Computed values

Ni2O14P4Si (C2/c) by r2SCAN+U → T_N 3.5 K, T_ord (mean field) 8.6 K, paramagnetic Curie temperature θ_p 0.12 K, bandwidth of the spin-wave dispersion 3.1 meV, maximum magnon velocity v_max 0.70 km s⁻¹
GaIrMnTi (I-4m2) by r2SCAN meta-GGA → T_N 483 K, T_ord (mean field) 632 K, paramagnetic Curie temperature θ_p -842 K, bandwidth of the spin-wave dispersion 102 meV, maximum magnon velocity v_max 44 km s⁻¹
Cs2MnP4O12 (P21/c) by r2SCAN+U → T_N 0.82 K, T_ord (mean field) 4.0 K, paramagnetic Curie temperature θ_p -3.9 K, bandwidth of the spin-wave dispersion 0.34 meV, maximum magnon velocity v_max 0.19 km s⁻¹, minimum magnon velocity v_min 0.07 km s⁻¹
Br2I4Rb2Tc (C2/m) by r2SCAN+rVV10 → T_N 13 K, T_ord (mean field) 25 K, paramagnetic Curie temperature θ_p -60 K, bandwidth of the spin-wave dispersion 7.3 meV, maximum magnon velocity v_max 6.3 km s⁻¹
BaFeP2Ru (I-4m2) by r2SCAN meta-GGA (remark: With all its spins parallel, the crystal lies 129 meV per spin above this order in r2SCAN, which is far less than in the model. So its spins don't follow the model, and none of these values can be relied on) → T_N 494 K, T_ord (mean field) 1160 K, paramagnetic Curie temperature θ_p -979 K, bandwidth of the spin-wave dispersion 382 meV, maximum magnon velocity v_max 140 km s⁻¹
AgCa2F6 (P42/mnm) by r2SCAN meta-GGA → T_N 0.85 K, T_ord (mean field) 12 K, paramagnetic Curie temperature θ_p -10 K, bandwidth of the spin-wave dispersion 6.2 meV, maximum magnon velocity v_max 5.2 km s⁻¹
Cr4Cu3LaO12 (Im-3) by r2SCAN meta-GGA → T_N 333 K, T_ord (mean field) 438 K, paramagnetic Curie temperature θ_p -473 K, bandwidth of the spin-wave dispersion 97 meV, maximum magnon velocity v_max 33 km s⁻¹ [experiment: Néel temperature = 220 K (quadruple perovskite, coincides with Cu-Cr charge transfer)]
Ag2F6NiZn (P-1) by r2SCAN+U → T_N 3.2 K, T_ord (mean field) 5.3 K, paramagnetic Curie temperature θ_p -11 K, bandwidth of the spin-wave dispersion 2.1 meV, maximum magnon velocity v_max 1.3 km s⁻¹, minimum magnon velocity v_min 0.45 km s⁻¹
BiFe2Cl8 (C2/m) by r2SCAN+U+rVV10 → T_N 25 K, T_ord (mean field) 147 K, paramagnetic Curie temperature θ_p 102 K, bandwidth of the spin-wave dispersion 32 meV, maximum magnon velocity v_max 1.6 km s⁻¹, minimum magnon velocity v_min 0.91 km s⁻¹
VOF2 (P2) by r2SCAN+U → T_N 13 K, T_ord (mean field) 23 K, paramagnetic Curie temperature θ_p -7.4 K, bandwidth of the spin-wave dispersion 17 meV, maximum magnon velocity v_max 3.6 km s⁻¹, minimum magnon velocity v_min 1.0 km s⁻¹
Sr2CaCu2O4Cl2 (I4/mmm) by r2SCAN meta-GGA → T_N 229 K, T_ord (mean field) 398 K, paramagnetic Curie temperature θ_p -314 K, bandwidth of the spin-wave dispersion 519 meV, maximum magnon velocity v_max 150 km s⁻¹
Mg2CoBr6 (P-31m) by r2SCAN+U+rVV10 → T_N 3.7 K, T_ord (mean field) 5.1 K, paramagnetic Curie temperature θ_p -5.1 K, bandwidth of the spin-wave dispersion 0.88 meV